First-principles data

Q: What does r²SCAN+rVV10 give for the reaction O-H* + O-Al(NMe2)2* → (O)2Al(NMe2)* + HNMe2 (later ligand exchange; following O-H* + Al(NMe2)3 → O-Al(NMe2)2* + HNMe2; the grafted Al is bonded to one O and one OH of the surface) on non-crystalline SiO₂ bearing 4.1 surface OH groups per nm² (A_cell = 1.45 nm²) (remark: this method missed its lab check on barriers; may be largely strain; one patch of a glass that a learned potential made)?
A: The activation barrier from the start of the path is 0.20 eV and the reverse barrier height measured from the adsorbed product state is 0.68 eV.

Q: What does RPBE//r²SCAN+rVV10 give for the etch step (*Ge)(*GeH)2GeH + CF2(g) → (*Ge)(*GeH)GeH-CF2-*GeH (CF2 inserting into the Ge-Ge chain bond) on Ge(110):H (1 H per top Ge) (A_cell = 1.36 nm²) (remark: r2SCAN+rVV10 missed its lab check on barriers; a barrierless path may exist)?
A: The activation energy from the adsorbed state is 0.78 eV, the ETS (relative to separated reactants) is 0.85 eV, the Ea (reverse) is 1.36 eV and the overall activation barrier ΔE‡ (largest uphill difference between any state and a subsequent one) is 0.85 eV.